formula  space group  case  measured  theory  remark  specific surface energy [J/m^2]
BiHf2LuPt3Sn2 (310)  C2221  -  -  r2SCAN  -  1.64
B2Na6O7 (10-2)  P21  -  -  r2SCAN  -  0.46
HfN2SbTi2 (0001)  P63/mmc  -  -  r2SCAN  -  0.84
B5Ga18GdN24 (02-1)  P1  -  -  r2SCAN  -  1.57
BaCa3Li6N8P2 (20-21)  P-3m1  -  -  r2SCAN  -  0.69
ZrBr2  P-1  (10-1) surface  -  r²SCAN+rVV10  -  0.24
B4CP4Si (100)  Cm  -  -  r²SCAN+rVV10  -  2.55
B2MgO5Sr (011)  P21  -  -  r2SCAN  -  0.88
NiAlSi  F-43m  (111) surface, no spin  -  r2SCAN  -  1.68
OsPdRe3Ti5 (10-1)  Pm  -  -  r2SCAN  -  2.87
La2Mn2Ni15 (11-23)  R-3m  -  -  r2SCAN  -  1.80
α-Fe2O3 (11-20)  -  -  Fe2O3 (R-3c): mean surface energy 1.35 J/m² (300 K)  r²SCAN+U  -  1.51
LuO4U (112)  I41/amd  -  -  r2SCAN  -  0.77
KN8Ti6 (001)  P21/m  -  -  PBEsol  -  0.44
Au4Hf3Sn4 (20-1)  Cm  -  -  r2SCAN  may be polar  1.21
AlC2Zr4 (0001)  P63/mmc  -  -  r2SCAN  -  1.66
Fe5Na4O10 (12-1)  P-1  -  -  r²SCAN+U+rVV10  -  0.83
Zn2Sn2AsP3  C2  (20-1) surface  -  r2SCAN  -  0.78
In4Mg3Se9 (10-3)  C2  -  -  r²SCAN+rVV10  -  0.61
As2HfMg (010)  Pnnm  -  -  r2SCAN  -  1.00
Cs2La4Y2Ge5Se7  P1  (001) surface  -  PBEsol  -  0.20
CaMgPbTe3 (01-13)  P3m1  -  -  r2SCAN  -  0.33
CaMgSSe (10-14)  R3m  -  -  r²SCAN+rVV10  -  0.56
Pb3CuSiSe4Br3  P63  (11-21) surface  -  r2SCAN  -  0.27
MnZn4Zr (331)  F-43m  -  -  r2SCAN  -  1.38
Au3C2Ti3 (0001)  R-3m  -  -  r2SCAN  -  0.82
InN3Y4 (0001)  P63/mmc  -  -  r2SCAN  -  1.53
Li3Sn  Fm-3m  (110) surface  -  r2SCAN  -  0.69
CoCuO2 (203)  P42/mmc  -  -  r²SCAN+U  -  1.15
F8S (110)  C2/m  -  -  r²SCAN+rVV10  -  0.07
TaFeCo  Imma  (121) surface  -  r2SCAN  -  2.78
Ca3GaO  Pm-3m  (110) surface  -  r2SCAN  -  0.80